Q: What does r2SCAN give for Au on Zn's site in zinc-blende ZnSe in F-43m (charge -1)?
A: The average net Bader charge of 4 selenium atoms at a distance of 2.6 Å from the defect centre is -0.69 e and the average net Bader charge of 11 zinc atoms at a distance of 4.0 Å from the defect centre is 0.80 e.